Simulation summary

HSE06 predicts that an O atom (bonded to 2 Si at 1.72 to 1.73 Å and 1 Al at 1.97 Å; 0.2 Å into the amorphous Al2O3 from the interface) in a stack of Al₂O₃ on (001)-oriented Si (remark: one small model of the interface) has a ground-state O partial charge from intrinsic atomic orbitals of -0.85 e. r2SCAN ΔSCF on r2SCAN+rVV10 geometries predicts that an O atom (in ClMoO2; bonded to Mo, and to Ti of the surface) of the adsorbed product of the step O-H* + MoO2Cl2 → O-MoO2Cl* + HCl on hydroxylated anatase TiO2(001), with 4.7 terminal OH per nm² (coverage 0.78 per nm²) (remark: its lab check passed, but had no case like this; the real surface's full reconstruction is left out; the product may have lower forms) has an O 1s BE (vs. E_vac of the adsorbate-free surface, one-point calibration to experiment) of 536.19 eV, an O 1s binding energy shift relative to the substrate peak of 0.54 eV, an O 1s CLS in the initial-state approximation, relative to the substrate peak of 0.32 eV and a final-state relaxation term in BE(O 1s) − BE(substrate O 1s) of 0.22 eV. r2SCAN gives the 12 non-hydroxyl O atoms (those within 4 Å of the defect) at interstitial H (charge -1; as a hydroxyl; nearest metals In at 2.5 Å, Zn at 2.6 Å, In at 2.6 Å, Ga at 2.8 Å and Zn at 2.8 Å) in InGaZnO₄ quenched into the amorphous state at 3 K ps⁻¹ (remark: not checked against measurements; a learned potential made the glass; it may ionize in a larger cell; metals trap two of the electrons, and in HSE06 such forms are almost never as stable as charge +1; without the cell's charged background, about 0.2 eV higher per unit of positive charge) a mean initial-state O 1s core-level shift (CLS) in binding energy vs. the same atoms without the defect of -0.05 eV. HSE06 predicts that Hf-site Cd (Cd_Hf) in m-HfO₂ (in its lowest form at each charge) (remark: not checked against measurements) has a lowest principal elastic dipole moment at charge -2 and EF = Ev (positive sign: defect expands the lattice) of 6.3 eV, a P2 (principal elastic dipole components ordered P1 ≤ P2 ≤ P3, positive = expansive), q = -2, EF = E_VBM of 9.5 eV and a maximum eigenvalue of the elastic dipole tensor Pij for q = -2 and EF = E_VBM (positive = expansive) of 16.8 eV. a collision-limit estimate on ωB97M-V//PBE0-D3(BJ) predicts that the gas-phase reaction MoCl6 → MoCl5 + Cl (remark: not checked against measurements) has an upper-limit estimate of log10(k∞ / s⁻¹) at T = 200 °C of 7.9, an upper-limit estimate of log10(k∞ / s⁻¹) at T = 300 °C of 9.7 and an upper-limit estimate of log10(k∞ / s⁻¹) at T = 400 °C of 10.9. r2SCAN+rVV10 gives BuNH2 adsorbed on amorphous Si2N2O with 1.7 NH2, 3.4 OH and 3.4 NH per nm² (coverage 0.85 per nm², intact) (remark: not checked against measurements; one small patch, and a learned potential made the glass; the surface is metastable, as it has a lower form) an adsorption energy, defined as E(adsorbate/surface) − E(surface) − E(free adsorbate) of -0.98 eV. rev-vdW-DF2//r2SCAN+rVV10 gives the reaction [C4H9N]H* + Hf(NMe2)4 → [C4H9N]Hf(NMe2)3* + HNMe2 (Hf(NMe2)4 = tetrakis(dimethylamido)hafnium) at a full inhibitor layer of butylamine (bound by BuNH2 → C4H10N* + ½ H2; 2.5 per nm²) on Ru (0001), bare (1.57 nm² cell) (remark: not checked against measurements) a reaction energy before product desorption, relative to the separated reactants of -0.02 eV. PBE0-D3(BJ) gives the gas-phase reaction GeF3 → GeF2 + F a length of the Ge-F bond to the dissociating ligand before dissociation of 1.717 Å, a sum of Wiberg-Mayer bond orders to the leaving ligand of 0.75, a reciprocal of the compliance constant of the bond that breaks of 444 N/m, a q_Bader(LG), reactant (LG = leaving group) of -0.68 e and a non-ZPE-corrected dissociation energy to fragments in their unrelaxed geometries of 294 kJ/mol. rev-vdW-DF2 gives Al-terminated Al₃Ta(110) with an adsorbed O atom (remark: this method missed its lab check) a reaction energy of formation from gaseous H₂O and gaseous H₂ of -1.56 eV. RPBE//rev-vdW-DF2 gives rock-salt NiH (remark: not checked against measurements) a harmonic ΔG of formation from Ni(s) + H₂(g) at 200 °C and 1 bar H₂ of 0.161 eV per atom, a harmonic ΔG of formation from Ni(s) + H₂(g) at 300 °C and 1 bar H₂ of 0.190 eV per atom and a harmonic ΔG of formation from Ni(s) + H₂(g) at 400 °C and 1 bar H₂ of 0.218 eV per atom. r2SCAN-D4//PBE0-D3(BJ) predicts that the gas-phase reaction In(OEt)3 → In(OH)(OEt)2 + C2H4 (remark: not checked against measurements) has a ΔH_rxn at 298 K of 60.8 kJ/mol. PBEsol predicts that Cl segregated at the Σ9 (114)[11̄0] symmetric tilt grain boundary in fcc Cu (one solute atom per 1.08 nm²) (remark: the same calculation in r2SCAN missed its lab check) has a minimum segregation energy over all sites, relative to a substitutional site in bulk Cu (negative if bound) of -0.48 eV. B2GP-PLYP-D3(BJ)//ωB97X-D3(BJ) predicts that the gas-phase dissociative electron attachment e⁻ + Ru(allyl)Br(CO)3 → Ru(allyl)(CO)3 + Br⁻ (remark: not checked against measurements) has a 0 K thermochemical limit for the reaction of -0.21 eV. ωB97M(2)//PBE0-D3(BJ) predicts that the gas-phase reaction Sn(nBu)Cl3 → SnHCl3 + C4H8 (C4H8: 1-butene) (remark: not checked against measurements) has a one-step activation enthalpy at 298 K of 287.7 kJ/mol. HSE06 ΔSCF on r2SCAN+rVV10 geometries predicts that a Hf atom (in C3H11HfO6Ti; bonded to 4 O, and to 2 O of the surface) of the adsorbed product of the step Hf-O-H* + Ti(OMe)4 → Hf-O-Ti(OMe)3* + MeOH (earlier: HfCl4 binds at O-H and loses Cl as HCl, then H2O replaces the grafted group's Cl with OH, releasing HCl (three times)) on α-cristobalite SiO₂(101) surface with 4.9 single silanol groups per nm² (coverage 0.61 per nm²) (remark: not checked against measurements; the product may have lower forms; less sure for a transition metal in a compound) has a Hf 4f7/2 XPS peak shift in binding energy, referenced to Hf with 4 bonded Cl neighbours in HfCl₄ vapour of -1.78 eV. PBEsol on r2SCAN geometries gives a single interstitial Na atom in a-Na₂Si₂O₅ (charge +1, Fermi level at mid-gap, mean over cells' lowest sites) (remark: not checked against measurements; a learned potential made the glass) a heat of solution relative to bulk Na of -1.28 eV and an E_sol (ref. free Na atom) of -2.43 eV. r2SCAN-D4//ωB97X-D3(BJ) gives the gas-phase electron-impact dissociative ionization e + Al(NCO)₂ → Al(NCO)⁺ + NCO + 2e (remark: not checked against measurements) a 0 K thermochemical limit for the reaction of 12.30 eV. rev-vdW-DF2 gives Co(0001) with an adlayer of P atoms (0.85 nm² cell) (remark: not checked against measurements) a ΔEf per adsorbate at 14.1 nm^-2 vs. PH₃(g) and H₂(g), mean of -1.14 eV, a ΔEf per adsorbate at 16.5 nm^-2 vs. PH₃(g) and H₂(g), mean of -0.98 eV and a ΔEf per adsorbate at 18.8 nm^-2 vs. PH₃(g) and H₂(g), mean of -0.87 eV. r2SCAN+rVV10 predicts that the SnS-type GeSe monolayer (at +4% strain along the armchair axis with the other axis held, uniform polarization reversal at fixed lattice, s is the path length over all atoms) (remark: not checked against measurements) has a cation off-centring along the armchair axis at path coordinate s = 0.22 Å of 0.58 Å, a cation off-centring along the armchair axis at path coordinate s = 0.47 Å of 0.42 Å, a cation off-centring along the armchair axis at path coordinate s = 0.7 Å of 0.25 Å, a cation off-centring along the armchair axis at path coordinate s = 1.04 Å of 0.06 Å and a cation off-centring along the armchair axis at path coordinate s = 1.37 Å of 0.00 Å. r2SCAN gives C-site Nb (Nb_C) in 4H-SiC (4H polytype, quasi-cubic (k) C site, charge +2, 1 unpaired electron, Nb relaxed off the site) an on-site IFC of Nb (softest axis) of 16.6 eV/Å², an on-site IFC of Nb (intermediate axis) of 21.3 eV/Å² and an on-site IFC of Nb (stiffest axis) of 35.2 eV/Å². transition-state theory on ωB97M-V//r2SCAN+rVV10 gives the reaction N-H* + HfCl4 → N-HfCl3* + HCl at a full inhibitor layer of methanesulfonic acid (bound by MeSO3H + NH2* → CH3SO3* + NH3; 3.4 per nm²), less one molecule per cell, on a-Si₃N₄ slab terminated by NH₂ (4.3 nm⁻²) and NH (4.3 nm⁻²) (1.16 nm² cell, gas at 10 Pa) (remark: not checked against measurements; its edge-sharing tetrahedra may be unusually reactive; one patch of a glass that a learned potential made; the slab has a lower form; with estimated vibrations) an Arrhenius activation energy for desorption of the gaseous product at 250 °C of 0.39 eV and a log10[k_des(product) (s⁻¹)] at 250 °C of 12.0. r2SCAN on r2SCAN+rVV10 geometries predicts that an unsupported (101̄0) nanosheet of 6 cation layers taken from the wurtzite polymorph of AlN (P6_3mc) (2×1 cell, with 2 HF taken up on each face per 31 Å² cell) (remark: not checked against measurements; sensitive to the arrangement of H) has a size of the vacuum-level shift from one face to the other of 0.01 eV. optB88-vdW//rev-vdW-DF2 gives CHCHCHCHC* → CHCCHCHC* + H* on Ni(111) (remark: the same calculation in rev-vdW-DF2 missed its lab check) an activation energy from the adsorbed reactant of 0.76 eV. PBEsol on r2SCAN geometries predicts that the γ-line for a rigid shift of 1/2[11̄0] on the (111) plane of indium arsenide (InAs) (space group #216) (in the glide set) (remark: not checked against measurements) has an unstable stacking-fault energy, also relaxed sideways of 1031 mJ/m². r2SCAN gives wurtzite AlN doped with 16.7% La on the cation sites ((0001) film at +1% biaxial strain, one quasi-random Al40La8N48 cell) (remark: the same calculation in r2SCAN+rVV10 missed its lab check) an ordinary component of the high-frequency dielectric tensor, E ⊥ c of 5.11 and a high-frequency dielectric constant parallel to the c axis of 5.20. rev-vdW-DF2 gives solid Mo(C5H4tBu)2O (molecular crystal, space group C2/c, 2 formula units per primitive cell) a volumetric mass density of 1.457 g/cm³ and a length of the crystallographic unique axis of 6.273 Å. LAK on r2SCAN geometries predicts that an O atom (bonded to 3 In and 1 Zn; 3.62 Å from the defect) at interstitial H (charge +1; as a hydroxyl; nearest metals Ga at 2.5 Å, In at 2.7 Å, Ga at 2.8 Å, Zn at 2.8 Å and In at 2.9 Å) in In-Ga-Zn oxide (amorphous, 2:2:1 metal atomic ratio) (remark: such values missed their lab check; a learned potential made the glass) has a ¹⁷O C_Q of -2.49 MHz. r2SCAN with a full core hole predicts that an O atom (neighbours Ga at 1.84 Å (which has 4 O), In at 2.08 Å (5 O), In at 2.16 Å (6 O)) in In-Ga-Zn oxide (amorphous, 3:1:1 metal atomic ratio) (defect-free, quenched sample 4, 1 eV broadening, energy scale calibrated to ZnO's measured peak) (remark: such values missed their lab check; a learned potential made the glass) has an O K-edge onset energy (σ = 0.25 Mb) of 531.67 eV, an O K-edge XAS centroid (528–548 eV) of 538.39 eV, an E_peak (O K-edge XAS, peak 1 of 2) of 533.4 eV and a hν at the 2nd of 2 O K-edge absorption maxima of 538.8 eV. ωB97M-V//PBE0-D3(BJ) gives the gas-phase reaction AlMe(OMe)2 → Al(OMe)2 + Me (remark: not checked against measurements) a bond strength as the dissociation enthalpy at T = 298 K of 366.1 kJ/mol, a ΔG (298 K, 1 bar) of 322 kJ/mol, a ΔG (500 K, 1 bar) of 290 kJ/mol and a ΔG (700 K, 1 bar) of 259 kJ/mol. RPBE//rev-vdW-DF2 predicts that the reaction SiF3CH3* → SiF2CH3* + F* on Si-terminated PtSi(011) (axes b < a < c) has a transition-state level on the energy profile, with the gas-phase reactant as zero of 1.30 eV. r2SCAN predicts that Si-site Na (Na_Si) in titanium silicide (Ti₅Si₃) (space group #193) (rich limits set by the pure elements or spontaneous vacancies, ignoring other compounds) (remark: not checked against measurements) has an E_sol(Na), Ti-rich, μ_Na = E_bulk(Na) of 3.56 eV and an E_sol(Na), Si-rich, μ_Na = E_bulk(Na) of 5.73 eV. HISS predicts that O-deficient site (V_O) with added N close to the a-Al₂O₃/a-InGa₃Zn₂O₈ interface (4.9 Å into the amorphous InGa3Zn2O8 from interface 1) (remark: one site in one model; a lower structure may be missing; includes a wider rearrangement of the stack; not checked against measurements) has a reaction energy of passivation with N₂ as the atomic reservoir, EF at midgap of amorphous InGa₃Zn₂O₈ (negative if exothermic) of 2.26 eV and a passivation reaction energy at the midgap Fermi level of amorphous InGa₃Zn₂O₈, NH₃ consumed and 3/2 H₂ formed (negative if exothermic) of 3.49 eV.